Task: estimate the r2SCAN result for Ca5Pt4Au (001) in P4/mmm (top layer half a layer of Au, then Ca).
Answer: work function 3.88 eV

Q: What does r2SCAN give for La2RuIr3P4 (001) in P-4m2 (top layer half a layer of La, then Ir)?
A: The work function is 1.93 eV.

Q: What does r2SCAN give for YAuGe (0001) in P63mc (top layer Y, then Ge)?
A: The work function is 3.53 eV.

Task: estimate the r2SCAN result for La2Pt3CuSi4 (100) in P-4m2 (top layer LaPtCuSi2, then LaPt2Si2).
Answer: work function 3.99 eV

Q: What does r2SCAN give for Heusler SmAu2In (111) (top layer Au, then Sm)?
A: The work function is 4.16 eV.

Task: estimate the r2SCAN result for the (110) surface plane of ZrB12 (zirconium dodecaboride) in Fm-3m (top layer ZrB2, then 5 B).
Answer: work function 4.20 eV

Task: estimate the r2SCAN result for Zr3Co2CuAl3 (11-21) in P-62m (top layer 2 Co, then 2 Zr).
Answer: work function 3.98 eV

Task: estimate the r2SCAN result for ordered Mg0.5Zn1.5Hf (001) in P4/mmm (top layer Zn, then Hf, Zn and Hf).
Answer: work function 3.84 eV